formula  space group  theory  result
C₁₈H₁₄N₄  P-1, no. 2  r2SCAN+SOC  valence-band spin splitting 0.00 meV; valence-band spin-splitting coefficient α 0.00 eV Å; CB spin splitting 0.00 meV; spin-splitting strength α in the conduction band 0.00 eV Å
CaAsP  C2, no. 5  r2SCAN+SOC  valence-band spin splitting 8 meV; CB spin splitting 5 meV
K₂LiBe₂F₇  P-42₁m, no. 113  r2SCAN+SOC  valence-band spin splitting 0.00 meV; CB spin splitting 0.00 meV
RbZnBr₃  Cmc2₁, no. 36  r2SCAN+SOC  valence-band spin splitting 0.00 meV; CB spin splitting 0.00 meV
C₈H₅CuN₂O₂  P2₁/c, no. 14  r2SCAN+SOC  valence-band spin splitting 0.00 meV; valence-band spin-splitting coefficient α 0.00 eV Å; CB spin splitting 0.00 meV; spin-splitting strength α in the conduction band 0.00 eV Å
YAgOS  Pcca, no. 54  r2SCAN+SOC  valence-band spin splitting 0.00 meV; valence-band spin-splitting coefficient α 0.00 eV Å; CB spin splitting 0.00 meV; spin-splitting strength α in the conduction band 0.00 eV Å
CdZnTiO₄  Cmcm, no. 63  r2SCAN+SOC  valence-band spin splitting 0.00 meV; valence-band spin-splitting coefficient α 0.00 eV Å; CB spin splitting 0.00 meV; spin-splitting strength α in the conduction band 0.00 eV Å
C₃H₁₂BiCl₃N₆S₃  Cc, no. 9  r2SCAN+SOC  valence-band spin splitting 2 meV; CB spin splitting 43 meV
K₂Ti₂Se₅  C2/c, no. 15  r2SCAN+SOC  valence-band spin splitting 0.00 meV; valence-band spin-splitting coefficient α 0.00 eV Å; CB spin splitting 0.00 meV; spin-splitting strength α in the conduction band 0.00 eV Å
SrCa₂MgF₈  P2/m, no. 10  r2SCAN+SOC  valence-band spin splitting 0.00 meV; valence-band spin-splitting coefficient α 0.00 eV Å; CB spin splitting 0.00 meV; spin-splitting strength α in the conduction band 0.00 eV Å
KLaSiS₄  P2₁, no. 4  r2SCAN+SOC  valence-band spin splitting 0.00 meV; CB spin splitting 1 meV
Rb₂K₂CdAs₂  R-3m, no. 166  r2SCAN+SOC  valence-band spin splitting 0.00 meV; valence-band spin-splitting coefficient α 0.00 eV Å; CB spin splitting 0.00 meV; spin-splitting strength α in the conduction band 0.00 eV Å
GeSeCl₂  Pnna, no. 52  r2SCAN+SOC  valence-band spin splitting 0.00 meV; valence-band spin-splitting coefficient α 0.00 eV Å; CB spin splitting 0.00 meV; spin-splitting strength α in the conduction band 0.00 eV Å
Cs₄Pb₃F₁₀  I4/mmm, no. 139  r2SCAN+SOC  valence-band spin splitting 0.00 meV; valence-band spin-splitting coefficient α 0.00 eV Å; CB spin splitting 0.00 meV; spin-splitting strength α in the conduction band 0.00 eV Å
FrLuHgS₃  Cmcm, no. 63  r2SCAN+SOC  valence-band spin splitting 0.00 meV; valence-band spin-splitting coefficient α 0.00 eV Å; CB spin splitting 0.00 meV; spin-splitting strength α in the conduction band 0.00 eV Å
Cu3SeI  P1  r2SCAN+SOC  valence-band spin splitting 10 meV; valence-band spin-splitting coefficient α 0.46 eV Å; CB spin splitting 12 meV; spin-splitting strength α in the conduction band 0.53 eV Å
C₃₀H₄₄N₂O₄  P-1, no. 2  r2SCAN+SOC  valence-band spin splitting 0.00 meV; valence-band spin-splitting coefficient α 0.00 eV Å; CB spin splitting 0.00 meV; spin-splitting strength α in the conduction band 0.00 eV Å
C₁₄H₁₂CaN₂O₁₀  P-1, no. 2  r2SCAN+SOC  valence-band spin splitting 0.00 meV; valence-band spin-splitting coefficient α 0.00 eV Å; CB spin splitting 0.00 meV; spin-splitting strength α in the conduction band 0.00 eV Å
Na₂Li₃TlBr₆  C2/m, no. 12  r2SCAN+SOC  valence-band spin splitting 0.00 meV; valence-band spin-splitting coefficient α 0.00 eV Å; CB spin splitting 0.00 meV; spin-splitting strength α in the conduction band 0.00 eV Å
Ca₂Sb₂S₅  P2₁/c, no. 14  r2SCAN+SOC  valence-band spin splitting 0.00 meV; valence-band spin-splitting coefficient α 0.00 eV Å; CB spin splitting 0.00 meV; spin-splitting strength α in the conduction band 0.00 eV Å
Na₃AsF₆  P2₁/c, no. 14  r2SCAN+SOC  valence-band spin splitting 0.00 meV; valence-band spin-splitting coefficient α 0.00 eV Å; CB spin splitting 0.00 meV; spin-splitting strength α in the conduction band 0.00 eV Å
Sc2GeO5  C2/c  r2SCAN+SOC  valence-band spin splitting 0.00 meV; valence-band spin-splitting coefficient α 0.00 eV Å; CB spin splitting 0.00 meV; spin-splitting strength α in the conduction band 0.00 eV Å
ordered Sr₀.₅Ca₀.₅CdO₂  Cmmm, no. 65  r2SCAN+SOC  valence-band spin splitting 0.00 meV; valence-band spin-splitting coefficient α 0.00 eV Å; CB spin splitting 0.00 meV; spin-splitting strength α in the conduction band 0.00 eV Å
LiBaLuS₃  Cmcm, no. 63  r2SCAN+SOC  valence-band spin splitting 0.00 meV; valence-band spin-splitting coefficient α 0.00 eV Å; CB spin splitting 0.00 meV; spin-splitting strength α in the conduction band 0.00 eV Å